DFT results

Compound & Space group & Method & Remark & Enthalpy of mixing ΔH_mix from the Pmm2 end members InAlAsBi and InAlPBi [meV/atom] \\
\hline
orthorhombic In₄Al₄As₃PBi₄ & Imm2 & DFT-PBE & doubtful: it includes the strain energy of another functional's geometry & 0.919 \\